DFT results

Crystal & Theory & Remark & Harmonic c$_{V}$ at 500 K [J/g·K] & Harmonic c$_{V}$ at 600 K [J/g·K] \\
\hline
amorphous 63HfO$_{2}$–26.7La$_{2}$O$_{3}$–10.3Ta$_{2}$O$_{5}$ (mol%) & r2SCAN+rVV10 & a learned potential made the glass & 0.337 & 0.346 \\
Fe$_{66}$Co$_{24}$B$_{10}$ amorphous alloy & r²SCAN & a learned potential made the glass & 0.458 & 0.464 \\